Calculated properties

the reaction (CH3)3CNH2* → CH3C(CH2)(CH3)NH2* + H* on Mo(110) precovered with 8.0 Cl per nm², 1.12 nm² cell / harmonic transition-state theory on rev-vdW-DF2 (remark: this method missed its lab check on clean surfaces' barriers; the layer rearranges into a higher form than its reference, and a lower one may exist; the barrier may be too high, as the path starts above the reactants' lowest state; may be too fast, as any rise to the separated fragments isn't counted) / decadic logarithm of the forward rate coefficient in s⁻¹ at 200 °C: -1.2 / decadic logarithm of the forward rate coefficient in s⁻¹ at 300 °C: 1.1 / decadic logarithm of the forward rate coefficient in s⁻¹ at 400 °C: 2.6
reaction Cu(P(CH3)3)(Cp)* → Cu(cyclo[CCHCHCHCH])(P(CH3)3)* + H* on Al/Cu-terminated θ-CuAl2(101) / harmonic transition-state theory on r2SCAN+rVV10//rev-vdW-DF2 (remark: the same calculation in rev-vdW-DF2 missed its lab check on barriers; a bond is so stretched that an adsorbate may be little more than its pieces) / decadic logarithm of the forward rate coefficient in s⁻¹ at 200 °C: 2.8 / decadic logarithm of the forward rate coefficient in s⁻¹ at 300 °C: 4.6 / decadic logarithm of the forward rate coefficient in s⁻¹ at 400 °C: 5.9